Calculated properties

Q: What does r2SCAN+rVV10 give for EtSH adsorbed on fluorinated rutile TiO2(110), with 5.2 terminal F and 5.2 bridging F per nm² (0.87 intact molecules per nm²) (remark: the surface is metastable, as it has a lower form)?
A: The d_min(S_ads-Ti_surf) is 2.83 Å and the shortest hydrogen bond donated by the adsorbate's S-H group, H···F distance is 2.14 Å.